DFT results

When Sr2HgBr6 (space group P2_1/c) is calculated with r²SCAN+rVV10, the strontium electric field gradient (Vzz) is -2.93 ×10²¹ V/m², the Sr quadrupolar asymmetry parameter ηQ is 0.23, the Sr quadrupolar coupling constant CQ (absolute value) is 21.6 MHz and the highest-frequency Sr NQR line is 3.58 MHz.

When La6MgZn5 (space group Immm) is calculated with r2SCAN meta-GGA, the magnetization M is 0.00 μB/atom.

When LaRh2Sb (space group Pnma) is calculated with r2SCAN meta-GGA, the DOS at EF is 0.49 per eV per atom.

We ran r²SCAN+rVV10 shifted to the HSE06 gap on C3H5N (space group Pnma) and found that its absorption threshold for vertical transitions at α = 1 μm⁻¹ is 8.00 eV, its calculated energy difference ΔE (absorption onset minus band gap) is 0.34 eV, its absorption threshold for vertical transitions at α = 10 μm⁻¹ is 8.26 eV, its direct absorption coefficient at 589 nm is 0.00 per μm and its ideal solar conversion efficiency of a 0.5 micron thick PV cell without phonon-assisted absorption is 0.0 %.

We ran r2SCAN meta-GGA on RbK3Ag2Sb2 (space group Pm) and found that its r2SCAN band gap before spin-orbit correction is 1.42 eV.

When Zn14GaAl (space group P4/mmm) is calculated with r2SCAN meta-GGA, the per-atom electron population of the occupied Zn(3d) states is 10, the EF-referenced center of mass of the occupied Zn 3d partial DOS is -7.91 eV, the per-atom electron population of the occupied Ga(4s) states is 1.7, the EF-referenced center of mass of the occupied Ga 4s partial DOS is -6.58 eV, the per-atom electron population of the occupied Ga(4p) states is 3.3 and the EF-referenced center of mass of the occupied Ga 4p partial DOS is -4.16 eV.

When BaMgInAl2 (space group Imm2) is calculated with r2SCAN meta-GGA, the per-atom electron population of the occupied Ba(5p) states is 6.0, the EF-referenced center of mass of the occupied Ba 5p partial DOS is -13.61 eV, the per-atom electron population of the occupied In(5s) states is 1.3, the EF-referenced center of mass of the occupied In 5s partial DOS is -5.77 eV, the per-atom electron population of the occupied In(5p) states is 2.8 and the EF-referenced center of mass of the occupied In 5p partial DOS is -2.06 eV.

We ran r²SCAN shifted to the HSE06 gap on SrBiTaO6 (space group P-31c) and found that its n⊥c (λ = 589 nm) is 2.21 and its index of refraction along c at a wavelength of 589 nm is 1.95.